Computed values

r²SCAN+U gives NaWO₃ [Pm-3m] a wavelength (dip in reflectance) of 430 nm and a reflectance (dip in reflectance) of 1 %.